First-principles data

InGaZnO4 (amorphous), O atom (neighbours Ga at 1.87 Å (which has 5 O), Zn at 1.92 Å (4 O), Zn at 1.96 Å (4 O); 2.66 Å from the defect) at an O vacancy holding two H (charge +1; as two H on metals; the missing O was bonded to 1 Ga and 2 Zn; nearest metals Zn at 1.7 Å, Zn at 2.6 Å, Ga at 3.5 Å, Zn at 3.5 Å and Zn at 3.5 Å) | r²SCAN (remark: a learned potential made the glass; this form is never the stable one in HSE06) | s-channel spin population in the atom's projector augmented-wave sphere: 0.004 electrons | α minus β p-electron population in the atom's PAW sphere: 0.069 electrons
amorphous GaZnO_x (Ga/Zn = 1/5), O atom (neighbours Zn at 1.96 Å (which has 4 O), Zn at 1.97 Å (4 O), Zn at 2.03 Å (3 O), Zn at 2.07 Å (4 O); 5.45 Å from the defect) at an O vacancy holding one H (charge 0; as H on metal; the missing O was bonded to 1 Ga and 2 Zn; nearest metals Ga at 1.6 Å, Zn at 2.1 Å, Zn at 2.9 Å, Zn at 3.1 Å and Zn at 3.5 Å) | r²SCAN (remark: a learned potential made the glass; this form is never the stable one in HSE06) | s-channel spin population in the atom's projector augmented-wave sphere: 0.006 electrons | α minus β p-electron population in the atom's PAW sphere: 0.045 electrons